[r²SCAN+rVV10] Cmc21 MoP2(010) on C2/m GaTe(20-1): shortest interatomic distance across the interface = 3.00 Å, interface dipole potential = 0.53 eV
[r²SCAN with hybrid band edges] a-Ba2Ta2O7 on a Si substrate (remark: a learned potential made the glass; this method failed its lab check): CBO (barrier for electrons) = 1.312 eV, VBO (barrier for holes) = 3.787 eV
[r²SCAN+rVV10] orthorhombic Ta3N5 (001) with a rhombohedral KHoS2 (0001) overlayer: work of separation W_sep = 0.70 J/m^2, shortest interatomic distance across the interface = 2.64 Å, interface dipole potential = -2.95 eV
[r²SCAN+rVV10 with HSE06 band edges] tetragonal Ga2AsP (112) [zincblende (110)]/monoclinic La2Si2O7 (011): VBO (Ga2AsP − La2Si2O7) = 2.77 eV, CBO (Ga2AsP − La2Si2O7) = -2.42 eV